DFT results

LC-ωPBE-D3(BJ)/SMD//B3LYP-D4 predicts that HBr-mediated Ga–As bond scission in the GaAs model cluster Ga(OH)₂(H₂O)-AsH₂ in water (pathway with the new ligand coordinating to the metal first, 3 additional explicit waters, preformed etchant complex at 1 mol/L) (remark: this method missed its lab check; includes the metal's uptake of water; the metal may hold too few waters) has a Gibbs energy of the second intermediate relative to the separated reactants (with the bond whole and a new group other than water on the metal, 25 °C) of -19.0 kJ/mol.

LC-ωPBE-D3(BJ)/SMD//B3LYP-D4 gives the aqueous cleavage of the Si-O bond of Si(OH)3-OSiH3 (a cluster model of SiO2) by H3PO4 (6 further explicit waters, etchant at 1 mol/L, associative path) (remark: this method missed its lab check; a structure keeps a stray imaginary mode) a Gibbs energy of the second intermediate relative to the separated reactants (adduct, 25 °C) of 62.6 kJ/mol.